compound & space group & theory & layer net moment [μB per formula unit] \\
\hline
C24H16Cu4N30 & P-1 & r2SCAN+rVV10 & 4 \\